harmonic transition-state theory on optB88-vdW//rev-vdW-DF2 predicts that the reaction Co(tmeda)Cl2* → Co(CH3N(CH3)CH2CHN(CH3)CH3)Cl2* + H* on Si-terminated CoSi2(111) (tmeda: tetramethylethylenediamine) (remark: the same calculation in rev-vdW-DF2 missed its lab check on barriers; a bond is so stretched that an adsorbate may be little more than its pieces; the barrier may be far too high, as the path may not begin at the reactant's lowest pose; only an estimate, as no saddle converged) has a log10 of the backward rate constant in s⁻¹ (300 °C, per site at unit coverages) of 5.2.

harmonic transition-state theory on r2SCAN+rVV10//rev-vdW-DF2 predicts that Si2H6* + Br* → SiH3SiH2* + HBr* on Mo3Si(110) (Si termination, precovered with 7.4 Br per nm²) (1.35 nm² cell) (remark: the same calculation in rev-vdW-DF2 missed its lab check on clean surfaces' barriers; the layer rearranges into a higher form than its reference, and a lower one may exist; an adsorbed state may be short-lived; the barrier may be too low, as DFT didn't follow the whole path) has a log10 of the backward rate constant in s⁻¹ (300 °C, per site at unit coverages) of 2.3.